Computed values

a CuZrF6(001) slab [C2/m] (t_film = 12.4 Å) was studied in DFT (r2SCAN), where its electron affinity equals 7.18 eV.